DFT results

With DFT-HSE06, we obtain for the (010) surface of ZnMg₂Te₃ in Cc (6.7 Å thin film) a mean distance to the nearest neighbour of 2.655 Å, a distance between the film's outermost nuclei of 4.860 Å and a shortest distance between two atoms of 2.588 Å. Calculations on a V_Zn⁰ center (site 1 of 4) in ZnO in R3m (O-rich limit, 32-atom supercell) with DFT-PBEsol yield a formation energy of 2.5 eV. Calculations on the (001) surface of Ti₂BN in Cmcm (9.0 Å thin film) with DFT-r2SCAN yield a mean distance to the nearest neighbour of 1.947 Å, a distance between the film's outermost nuclei of 7.657 Å and a shortest distance between two atoms of 1.750 Å. With DFT-PBEsol, we obtain for the (010) surface of Sc₂Ge₂Te₅ in Cm (11.7 Å thin film) an electron affinity of 3.9 eV. With DFT-PBEsol, we obtain for an Ir_Ti center in Ti₃Se₄ in P6₃/m (on 1 of 12 sublattice sites) a substitution energy of 3.4 eV. Calculations on the (0001) surface of Pd₃Np in P6₃/mmc (7.1 Å thin film) with DFT (LDA) yield a work function of 4.3 eV. With DFT-PBEsol, we obtain for the (100) surface of BiCdBaF in P4/nmm (6.9 Å thin film) a calculated smallest direct gap of 0.256 eV. With TM, we obtain for an As_S center (5-fold site) in AuLaS₂ in Pbcm (on 1 of 16 sublattice sites) a calculated widest gap near the Fermi level of 0.657 eV and a calculated gap between filled and empty levels of 0.000 eV. Calculations on In₃Zr₅ in Fmmm with DFT-HSE06 (remark: doubtful: it includes the strain energy of another functional's geometry) yield a formation energy of -0.3 eV/atom. With DFT-HSE06, we obtain for Pd₃B₂ in R3̄c a calculated band gap of 0.0 eV. Calculations on a V_Ga⁰ center in GaCd₂LiS₄ in I4̄2m (32-site supercell) with DFT (LDA) (remark: doubtful: the moment doesn't fit the electron count, so bands are partly filled on this k-mesh) yield a net spin moment of the cell of 0.767 μB and a largest spin moment on one atom of 0.081 μB. Calculations on a Sr_Ba center in BaP₃ in P2₁/c (on 1 of 8 sublattice sites) with optB88-vdW yield a calculated widest gap near the Fermi level of 1.378 eV and a calculated gap between filled and empty levels of 1.378 eV.